We ran r²SCAN+rVV10 on cesium monoantimonide (CsSb) (space group P2_12_12_1, orthorhombic) and found that its ΔE(VB1–VB2) is 0.00 eV.
We ran DFT-r2SCAN on Mg4SnN4 (space group P-1, triclinic) and found that its ΔE(VB1–VB2) is 0.03 eV.
We ran r²SCAN+rVV10 on Cd(SH)Br (space group P63mc) and found that its ΔE(VB1–VB2) is 0.00 eV.
When C9H8N2O (space group P2_1, monoclinic) is calculated with r²SCAN+rVV10, the ΔE(VB1–VB2) is 0.00 eV.
When Tl3La2DyTe6 (space group C2/m) is calculated with r²SCAN+rVV10, the ΔE(VB1–VB2) is 0.85 eV.
When LiAuS (space group Fddd, orthorhombic) is calculated with DFT-r2SCAN, the ΔE(VB1–VB2) is 0.00 eV.
We ran DFT-r2SCAN on CaZrO3 (space group R-3) and found that its ΔE(VB1–VB2) is 0.00 eV.
We ran r²SCAN+rVV10 on C12H12ClNO2S3 (space group P-1, triclinic) and found that its ΔE(VB1–VB2) is 0.00 eV.
We ran DFT-r2SCAN on KNaBe2F6 (space group C2/c) and found that its ΔE(VB1–VB2) is 0.00 eV.
We ran r²SCAN+rVV10 on KZn2Cl5 (space group P2_1/m, monoclinic) and found that its ΔE(VB1–VB2) is 0.00 eV.
We ran DFT-r2SCAN on Ba2Mg(BO3)2 (space group R-3m, rhombohedral) and found that its ΔE(VB1–VB2) is 0.23 eV.
We ran DFT-r2SCAN on gamma-tungsten trioxide and found that its ΔE(VB1–VB2) is 0.00 eV.
When Sr2BiGaTe5 (space group Cmc2_1, orthorhombic) is calculated with r²SCAN+rVV10, the ΔE(VB1–VB2) is 0.21 eV.
When Cs2NaIF6 (space group P-1, triclinic) is calculated with DFT-r2SCAN, the ΔE(VB1–VB2) is 0.00 eV.
We ran r²SCAN+rVV10 on Rb6AuBr5 (space group C2/m, monoclinic) and found that its ΔE(VB1–VB2) is 0.71 eV.
We ran DFT-r2SCAN on Ba2SrMoO6 (space group C2/m) and found that its ΔE(VB1–VB2) is 0.14 eV.
We ran r²SCAN+rVV10 on CsRbAgBi (space group P2_1/m, monoclinic) and found that its ΔE(VB1–VB2) is 0.04 eV.
When ZrIrBi (space group F-43m, cubic) is calculated with DFT-r2SCAN, the ΔE(VB1–VB2) is 0.00 eV.
When Rb3MgCl5 (space group I4/mcm, tetragonal) is calculated with r²SCAN+rVV10, the ΔE(VB1–VB2) is 0.00 eV.
We ran DFT-r2SCAN on Ga4SnS7 (space group Pc, monoclinic) and found that its ΔE(VB1–VB2) is 0.00 eV.
We ran DFT-r2SCAN on Cs6CaF8 (space group R-3, rhombohedral) and found that its ΔE(VB1–VB2) is 0.01 eV.
When C17H12BrF5N2 (space group P1) is calculated with r²SCAN+rVV10, the ΔE(VB1–VB2) is 0.01 eV.
We ran r²SCAN+rVV10 on CsThSe2Cl (space group P21/m) and found that its ΔE(VB1–VB2) is 0.10 eV.
When Zr2Pd2InSb (space group I-42d, tetragonal) is calculated with DFT-r2SCAN, the ΔE(VB1–VB2) is 0.00 eV.
When LuTiO3Cl (space group C2/m, monoclinic) is calculated with DFT-r2SCAN, the ΔE(VB1–VB2) is 0.03 eV.
We ran DFT-r2SCAN on LaHoS3 (space group P21/m) and found that its ΔE(VB1–VB2) is 0.07 eV.
When C18H14Cl2PdS2 (space group P-1, triclinic) is calculated with r²SCAN+rVV10, the ΔE(VB1–VB2) is 0.19 eV.
We ran DFT-r2SCAN on LiHoAuAl (space group F-43m, cubic) and found that its ΔE(VB1–VB2) is 0.68 eV.
When Cs3Pb2Br7 (space group I4/mmm) is calculated with r²SCAN+rVV10, the ΔE(VB1–VB2) is 0.27 eV.
When RbCaVS4 (space group P2_1/m, monoclinic) is calculated with r²SCAN+rVV10, the ΔE(VB1–VB2) is 0.00 eV.
We ran r²SCAN+rVV10 on RbLaCdSe3 (space group Cmcm, orthorhombic) and found that its ΔE(VB1–VB2) is 0.00 eV.
We ran DFT-r2SCAN on KPtAtO6 (space group P312, trigonal) and found that its ΔE(VB1–VB2) is 0.00 eV.